Simulation summary

At the r2SCAN with spin–orbit coupling level, SnScCuS3 [Cmcm] shows a spin splitting ΔEVB of 0.00 meV, a spin-splitting parameter α of the valence band of 0.00 eV Å, a spin splitting of the conduction band of 0.00 meV and a spin-splitting parameter α of the conduction band of 0.00 eV Å.

At the r2SCAN with spin–orbit coupling level, Sr2Ti6O11N2 [Cm] shows a spin splitting ΔEVB of 4 meV and a spin splitting of the conduction band of 0.00 meV.

At the r2SCAN with spin–orbit coupling level, CsThS3 [C2/m] shows a spin splitting ΔEVB of 0.00 meV, a spin-splitting parameter α of the valence band of 0.00 eV Å, a spin splitting of the conduction band of 0.00 meV and a spin-splitting parameter α of the conduction band of 0.00 eV Å.

According to r2SCAN with spin–orbit coupling, CuCaN [P4_2/mmc] has a spin splitting ΔEVB of 0.00 meV, a spin-splitting parameter α of the valence band of 0.00 eV Å, a spin splitting of the conduction band of 0.00 meV and a spin-splitting parameter α of the conduction band of 0.00 eV Å.

At the r2SCAN with spin–orbit coupling level, KSn2As3O12 [R-3c] shows a spin splitting ΔEVB of 0.00 meV, a spin-splitting parameter α of the valence band of 0.00 eV Å, a spin splitting of the conduction band of 0.00 meV and a spin-splitting parameter α of the conduction band of 0.00 eV Å.

At the r2SCAN with spin–orbit coupling level, C10H10Cl6OZr [P-1] shows a spin splitting ΔEVB of 0.00 meV, a spin-splitting parameter α of the valence band of 0.00 eV Å, a spin splitting of the conduction band of 0.00 meV and a spin-splitting parameter α of the conduction band of 0.00 eV Å.

At the r2SCAN with spin–orbit coupling level, Au2Sr6N3Cl [P-3m1] shows a spin splitting ΔEVB of 0.00 meV, a spin-splitting parameter α of the valence band of 0.00 eV Å, a spin splitting of the conduction band of 0.00 meV and a spin-splitting parameter α of the conduction band of 0.00 eV Å.

At the r2SCAN with spin–orbit coupling level, Cs3K2AgCl6 [C2/m] shows a spin splitting ΔEVB of 0.00 meV, a spin-splitting parameter α of the valence band of 0.00 eV Å, a spin splitting of the conduction band of 0.00 meV and a spin-splitting parameter α of the conduction band of 0.00 eV Å.

According to r2SCAN with spin–orbit coupling, BiLi2CsI6 [R-3] has a spin splitting ΔEVB of 0.00 meV, a spin-splitting parameter α of the valence band of 0.00 eV Å, a spin splitting of the conduction band of 0.00 meV and a spin-splitting parameter α of the conduction band of 0.00 eV Å.

According to r2SCAN with spin–orbit coupling, Ba4NaB10O18BrF2 [P2_1/c] has a spin splitting ΔEVB of 0.00 meV, a spin-splitting parameter α of the valence band of 0.00 eV Å, a spin splitting of the conduction band of 0.00 meV and a spin-splitting parameter α of the conduction band of 0.00 eV Å.

At the r2SCAN with spin–orbit coupling level, C11H12AgBrN2 [P-1] shows a spin splitting ΔEVB of 0.00 meV, a spin-splitting parameter α of the valence band of 0.00 eV Å, a spin splitting of the conduction band of 0.00 meV and a spin-splitting parameter α of the conduction band of 0.00 eV Å.

At the r2SCAN with spin–orbit coupling level, KHIF [Cm] shows a spin splitting ΔEVB of 0.00 meV, a spin-splitting parameter α of the valence band of 0.08 eV Å, a spin splitting of the conduction band of 0.00 meV and a spin-splitting parameter α of the conduction band of 0.08 eV Å.